DFT results

| formula | symmetry | system | method | remark | integrated spin density summed over all Ge sites [electrons] | integrated spin density summed over all H sites [electrons] | integrated spin density summed over all Si sites [electrons] |
|---|---|---|---|---|---|---|---|
| zinc-blende SiGe | F-43m, #216 | H_i, ordered alloy phase, charge state q = 0, electron spin 1/2, C_3v-like geometry | DFT-HSE06 | this charge is never the stable one; probably depends on the cell's size; sensitive to the k-mesh | 0.57 | 0.06 | 0.37 |